compound & space group & case & functional & result \\
\hline
S$_{3}$W & Pm-3m & (001) plane strained biaxially by +4.5%, remaining dimensions unchanged & GFN1-xTB (tight binding) & lowest optical phonon at the zone centre (negative if imaginary) -188.9 cm⁻¹ \\
LiBeP & P4/nmm & - & DFT-PBEsol & calculated band gap 1.07 eV \\
Au3Ag3Sn2 & Pm & - & DFT-PBE & density 12.24 g/cm³; mean distance to the nearest neighbour 2.931 Å; lattice constant a 5.927 Å; lattice constant b 5.019 Å; lattice constant c 6.012 Å; β of the conventional cell 119.0 ° \\
antifluorite K$_{2}$Te & - & - & GW (G₀W₀@PBE) & calculated smallest direct gap 4.048 eV \\